First-principles data

DFT-r2SCAN predicts that a complex of O-site F and Hf-site Ti in monoclinic HfO2 (P21/c) (O site (3 × Hf, 2.04–2.14 Å), q = +1) (remark: such values missed their lab check, which had only other elements; the frozen core may make Hf's shifts 10 to 20% too large) has an initial-state Hf 4f binding-energy shift from the perfect crystal (one atom 2.7 Å from the defect's centre) of 0.42 eV, an initial-state Hf 4f binding-energy shift from the perfect crystal (one atom 3.2 Å from the defect's centre) of 0.48 eV and an initial-state Hf 4f binding-energy shift from the perfect crystal (one atom 4.3 Å from the defect's centre) of 0.08 eV.

HSE06-D3(BJ)//r²SCAN+rVV10 gives the etch step (*O)3SiF + HF(g) + MeOH(g) → (*O)2SiF2 + *OH + CH3OH(g) (HF breaking the Si-O back bond, with MeOH as the proton's relay) on amorphous SiO2 surface bearing 4.1 OH per square nanometer (at the Si atom initially bonded to one F (1.58 Å) and three O (1.60, 1.61, 1.63 Å), 1.63 Å bond cleaved, 1.45 nm² surface cell) (remark: r2SCAN+rVV10 missed its lab check on barriers; one patch of a glass that a learned potential made; one site of one small amorphous model; the reference surface relaxed to a lower form; the surface is metastable, as it has a lower form) an activation barrier (from the adsorbed state) of 0.74 eV, a transition-state energy (relative to the separated reactants) of -0.52 eV, a reverse barrier (from the adsorbed products) of 1.50 eV and an overall barrier (largest rise from any state to a later one, desorption included) of 0.74 eV.

PBEsol ΔSCF on r²SCAN+rVV10 geometries predicts that a surface Ga atom (bonded to 3 N, and to O of the adsorbate; level with the adsorbate-free surface's top heavy atom) beside intact adsorbed AlMe2(OiPr) on GaN(10-10) (clean surface) (coverage 1.01 × 10¹⁴ cm⁻²) (remark: its lab check passed, but had no case like this; its calibration, in a metal, may not carry over; at best metastable, as a reacted form is lower) has a core-level Ga 2p3/2 binding energy (from the vacuum level of the adsorbate-free surface, calibrated to one measured line) of 1121.64 eV.

DFT-r2SCAN predicts that a complex of Al-site La and an O self-interstitial in α-Al2O3 (charge state 0) has a Bader charge of Al (mean over 3 atoms 2.6 Å from the defect's centre) of 2.51 e, a Bader charge of O (one atom 2.7 Å from the defect's centre) of -1.62 e, a Bader charge of Al (one atom 2.9 Å from the defect's centre) of 2.50 e, a Bader charge of O (one atom 3.0 Å from the defect's centre) of -1.66 e, a Bader charge of O (one atom 3.2 Å from the defect's centre) of -1.58 e and a Bader charge of O (one atom 3.4 Å from the defect's centre) of -1.67 e.